| formula | space group | system | theory | remark | result |
|---|---|---|---|---|---|
| Ni2SrAs2 | I4/mmm, #139 | r2SCAN-relaxed structure | HSE06 + Boltzmann transport with a constant mean free path | the same calculation in r2SCAN missed its lab check; so anisotropic that a polycrystal's value can lie far from the mean | low-field ordinary Hall constant at 295 K for a field applied along the a direction (positive if hole-like) -0.053 ×10⁻¹⁰ m³/C; initial slope dρ_H/dB of the ordinary Hall resistivity at 295 K for B ∥ c (negative if electron-like) -0.152 ×10⁻¹⁰ m³/C; ordinary Hall effect (OHE) coefficient averaged over orientations at 295 K (weak field, negative for electrons) -0.086 ×10⁻¹⁰ m³/C |
| Cu4Hf3Si4 | Immm, #71 | r2SCAN-optimized geometry with lattice parameters a < b < c | r²SCAN + spin-orbit coupling + Boltzmann transport with a constant relaxation time | the same calculation in r2SCAN missed its lab check on Hall coefficients for a constant mean free path | low-field ordinary Hall constant at 295 K for a field applied along the a direction (positive if hole-like) -0.875 ×10⁻¹⁰ m³/C; normal Hall coefficient at 295 K (low field along b, negative for n-type conduction) 2.79 ×10⁻¹⁰ m³/C; initial slope dρ_H/dB of the ordinary Hall resistivity at 295 K for B ∥ c (negative if electron-like) 7.87 ×10⁻¹⁰ m³/C; ordinary Hall effect (OHE) coefficient averaged over orientations at 295 K (weak field, negative for electrons) 3.26 ×10⁻¹⁰ m³/C |
| Pb3RuLa5 | P6_3/mcm, #193 | r2SCAN-relaxed structure | r²SCAN + Boltzmann transport with a constant mean free path | this method missed its lab check; the mean Hall coefficient's sign depends on the scattering that is assumed; the bands' parts of the mean Hall coefficient nearly cancel, so unequal scattering could change even its sign; so anisotropic that a polycrystal's value can lie far from the mean | low-field ordinary Hall constant at 295 K for a field applied along the a direction (positive if hole-like) -0.440 ×10⁻¹⁰ m³/C; initial slope dρ_H/dB of the ordinary Hall resistivity at 295 K for B ∥ c (negative if electron-like) 6.20 ×10⁻¹⁰ m³/C; ordinary Hall effect (OHE) coefficient averaged over orientations at 295 K (weak field, negative for electrons) 1.77 ×10⁻¹⁰ m³/C |
| AuLa | Cmcm, #63 | r2SCAN-optimized geometry with lattice parameters a < c < b | LAK + Boltzmann transport with a constant mean free path | the same calculation in r2SCAN missed its lab check; the mean Hall coefficient's sign depends on the scattering that is assumed | low-field ordinary Hall constant at 295 K for a field applied along the a direction (positive if hole-like) 1.15 ×10⁻¹⁰ m³/C; normal Hall coefficient at 295 K (low field along b, negative for n-type conduction) 0.278 ×10⁻¹⁰ m³/C; initial slope dρ_H/dB of the ordinary Hall resistivity at 295 K for B ∥ c (negative if electron-like) 1.86 ×10⁻¹⁰ m³/C; ordinary Hall effect (OHE) coefficient averaged over orientations at 295 K (weak field, negative for electrons) 1.10 ×10⁻¹⁰ m³/C |
| SnP3 | R-3m, #166 | r2SCAN-relaxed structure | PBEsol + Boltzmann transport with a constant relaxation time | the same calculation in r2SCAN missed its lab check on Hall coefficients for a constant mean free path | low-field ordinary Hall constant at 295 K for a field applied along the a direction (positive if hole-like) -7.90 ×10⁻¹⁰ m³/C; initial slope dρ_H/dB of the ordinary Hall resistivity at 295 K for B ∥ c (negative if electron-like) -4.98 ×10⁻¹⁰ m³/C; ordinary Hall effect (OHE) coefficient averaged over orientations at 295 K (weak field, negative for electrons) -6.93 ×10⁻¹⁰ m³/C |
| LiAg2Ge | Fm-3m | r2SCAN structure | r²SCAN + spin-orbit coupling + Boltzmann transport with a constant relaxation time | the same calculation in r2SCAN missed its lab check on Hall coefficients for a constant mean free path | ordinary Hall coefficient R_0 in the weak-field limit at 295 K (negative for electron-like carriers) 1.94 ×10⁻¹⁰ m³/C |
| cubic Laves phase Ir2Sc | - | r2SCAN-relaxed structure | r²SCAN + Boltzmann transport with a constant mean free path | this method missed its lab check; the lattice has imaginary phonons at 295 K in one or more functionals; the mean Hall coefficient's sign depends on the scattering that is assumed | ordinary Hall coefficient R_0 in the weak-field limit at 295 K (negative for electron-like carriers) 4.86 ×10⁻¹⁰ m³/C |
| rock-salt TiC | - | r2SCAN-relaxed structure | LAK + Boltzmann transport with a constant relaxation time | the same calculation in r2SCAN missed its lab check on Hall coefficients for a constant mean free path; the mean Hall coefficient's sign depends on the scattering that is assumed | ordinary Hall coefficient R_0 in the weak-field limit at 295 K (negative for electron-like carriers) -1.16 ×10⁻¹⁰ m³/C |